We ran r2SCAN+rVV10 on the reaction O-H* + Hf(NMe2)4 → O-Hf(NMe2)3* + HNMe2 (Hf(NMe2)4 = tetrakis(dimethylamido)hafnium) at a full inhibitor layer of pinacolborane (bound by HBpin + H* → BC6H12O2* + H2; 3.3 per nm²), less one molecule per cell, on amorphous HfO2 with 6.7 OH per nm² (1.19 nm² cell) (remark: a surface atom is drawn up, over an unknown barrier; an unconfirmed saddle; one patch of a glass that a learned potential made) and found that its transition-state H–N distance (reacting atoms) is 1.36 Å, its transition-state Hf–O distance (reacting atoms) is 2.34 Å, its transition-state O–H distance (reacting atoms) is 1.18 Å and its transition-state Hf–N distance (reacting atoms) is 2.20 Å. When the reaction Co(C5H5)* + H2 → CoH* + CpH on TiN(111), with a full layer of O in the places of the next N, and H on one O in three, carrying the product of O-H* + CoCp2 → O-Co(C5H5)* + CpH (0.93 nm² cell, gas at 10 Pa) is calculated with transition-state theory on rev-vdW-DF2//r2SCAN+rVV10 (remark: not checked against measurements; the precursor's own reaction is doubtful; the reference surface isn't in its lowest form), the Arrhenius Ea of the reaction from the adsorbed state at 250 °C is 0.51 eV, the log10 of the forward rate constant from the adsorbed state (s⁻¹) at 250 °C is 4.8, the log10(k_rev/s⁻¹) at 250 °C is 11.1, the −kB d ln k_des/d(1/T) of the gaseous product at 250 °C is 1.79 eV, the log10(k_des/s⁻¹) of the gaseous product at 250 °C is 0.9 and the log10 of the fraction of impinging molecules that react at 250 °C is -17.8. We ran optB88-vdW//r2SCAN+rVV10 on the reaction HfCl4 → HfCl3* + Cl* at a full inhibitor layer of 1-octanethiol (bound by OctSH → C8H17S* + ½ H2; 5.7 per nm²) on bare Ru(0001) slab (in-plane cell area 1.57 nm²) (remark: not checked against measurements; the top may be a constrained point on the way into the layer) and found that its transition-state level, with the zero of energy at the separated reactants is 2.90 eV and its TS energy on the inhibited surface relative to that on the uninhibited surface, each at its best site is 5.14 eV. When the reaction O-H* + MoCl5 → O-MoCl4* + HCl at a full inhibitor layer of (dimethylamino)dimethyl(3,3,3-trifluoropropyl)silane (bound by SiMe2(C2H4CF3)(NMe2) + H* → SiC5H10F3* + C2H7N; 2.1 per nm²) on amorphous SiO2 with 4.1 OH per nm² (1.45 nm² cell, gas at 10 Pa) is calculated with transition-state theory on optB88-vdW//r2SCAN+rVV10 (remark: not checked against measurements; an unconfirmed saddle; one patch of a glass that a learned potential made; the slab has a lower form; with estimated vibrations), the Arrhenius Ea of the reaction from the adsorbed state at 400 °C is 1.11 eV, the log10 of the forward rate constant from the adsorbed state (s⁻¹) at 400 °C is 3.9, the log10(k_rev/s⁻¹) at 400 °C is 11.1 and the log10 of the fraction of impinging molecules that react at 400 °C is -7.7. When the reaction [C3H7O]* + Hf(NMe2)4 → NMe2* + [C3H7O]Hf(NMe2)3 (Hf(NMe2)4 = tetrakis(dimethylamido)hafnium) at a full inhibitor layer of isopropanol (bound by iPrOH → C3H7O* + ½ H2; 3.4 per nm²) on bare Cu(111) (1.48 nm² cell) is calculated with rev-vdW-DF2//r2SCAN+rVV10 (remark: not checked against measurements; from a constrained structure, not a true saddle), the transition-state level, with the zero of energy at the separated reactants is 0.31 eV and the Ea from the adsorbed state is 0.78 eV.